DFT results

CaSb2 [P21/m], (010) surface, 4.3 Å film; PBE; surface formation energy 0.5 J/m2
(110) tetragonal AGS surface, 4.0 Å slab; PBE (remark: doubtful: it includes the strain energy of another functional's geometry); surface formation energy 0.3 J/m2
(10-10) MgZnO2 surface [R-3m], 5.3 Å slab; rigid-ion Morse (force field); surface formation energy 2.1 J/m2
(11-20) wurtzite silver(I) bromide surface [P6_3mc], 4.4 Å slab; r2SCAN; ionization potential (IP) 6.1 eV; vs experimental value: AgBr (Fm-3m): ionisation energy 6 eV (p-type)
SnSiO4 [Cmmm]; PBE; a 6.327 Å; b 6.505 Å; unit-cell parameter c 2.977 Å; mass density 5.713 g cm⁻³; average nearest-neighbor distance ⟨d_NN⟩ 1.854 Å; separation of the closest pair of atoms 1.776 Å
NiClI [R3m]; LDA; volume 22 A^3/atom
GaAl4As5 [Imm2], (100) surface, 4.0 Å film; PBE (remark: doubtful: it includes the strain energy of another functional's geometry); surface formation energy 0.6 J/m2
Na2BaCdSb2 [Pmc21]; SevenNet-l3i5 (machine-learned potential); elastic Debye temperature θ_D 131.2 K
(010) Hg2SSe surface [Cm], 8.5 Å slab; PBEsol; electron affinity 4.6 eV
(10-10) Sc2InN3 surface [P-3m1], 11.1 Å slab; r2SCAN; ionization potential (IP) 3.7 eV
FeCoN [Pmn21], (100) surface, 7.0 Å film; PBE; net magnetic moment μ 0.7 μ_B/atom
SiGe [Pmna], (100) surface, 7.9 Å film, hydrogen-capped; PBE; film thickness t between the outermost non-hydrogen atom centers 5.969 Å; d_min (non-H atoms only) 2.358 Å
(100) tetragonal hafnium dioxide surface, 3.6 Å slab; PBE; electron affinity 2.1 eV; vs experimental value: HfO2 (phase not stated): electron affinity 2.7 eV
ScInN2 [I41/amd]; PBEsol; formation enthalpy -0.9 eV per atom
(100) HfZrN surface [Pmn2_1], 6.6 Å slab; r²SCAN+SOC; near-Fermi-level density of states (DOS, window half-width ≈ 0.2 eV) 0.795 states/eV per atom
(11-20) GaAlP2 surface [P3m1], 5.8 Å slab; optB88-vdW; electron affinity 4.6 eV
Zn2SeTe [P3m1]; Stillinger-Weber (force field); G_Hill 32.73 GPa; aggregate Young's modulus Y (VRH) 86.17 GPa; elastic stiffness coefficient c11 132.4 GPa; elastic stiffness coefficient c12 63.29 GPa; elastic stiffness coefficient c13 49.14 GPa; elastic stiffness coefficient c33 118.8 GPa
Al4SbAs3 [P-43m]; PBE; hole effective mass (harmonic mean over directions) 0.190 m_e; alloy formation enthalpy from the F-43m parent compounds AlAs and AlSb 27.11 meV atom⁻¹
(001) CsAgCl2 surface [Cmcm], 5.8 Å slab; PBE; theoretical direct band gap 2.850 eV
SnGeBi4Te8 [Cm], two-dimensional crystal, number of layers: 1; r²SCAN+D3(BJ); formation enthalpy -0.2 eV per atom
Bi2Br2ClI3, sheet; PBE (remark: doubtful); ionization potential (IP) 6.8 eV
Li3SbTe4 [P-43m], neutral point defect Te_{Sb}, 32-site supercell, all Δμ = 0 relative to the elemental phases; PBE; E_f 1.1 eV
Ni2B (dinickel boride) [I4/mcm], (100) facet, 9.8 Å slab; PBEsol; surface formation energy 3.1 J/m2
rhombohedral perovskite lanthanum aluminum oxide; LDA; a 5.312 Å; unit-cell parameter c 12.95 Å; vs experimental value: a = 3.79 Å (pseudo-cubic perovskite, single crystal, pseudo-cubic lattice parameter)